First-principles data

According to r2SCAN, Bi2Si2O7 [C2/m, No. 12] has a static dielectric constant ε0 of 18.
At the PBEsol level, hexagonal LiO [P63/mmc, No. 194] (-0.5% uniaxial strain along [11-20]) shows an energy difference ΔE with respect to the unstrained lattice of 0.156 meV atom⁻¹ and an applied uniaxial stress (σ > 0 for tension) of -0.774 GPa.